Simulation summary

crystal  symmetry  system  method  ⁶⁹Ga quadrupolar coupling constant CQ [MHz]  integrated spin magnetization in the atom's Voronoi volume [electrons]
wurtzite GaN  P63mc  Fe on Ga's site next to Sn on Ga's site, charge +1, spin 5/2, about Cs symmetry, nucleus: Ga with 4 N at 1.94 to 1.95 Å, 3.17 Å from the atom with the most spin, mean of 2 alike  DD-PBE0 on HSE06 geometries  3.55  0.010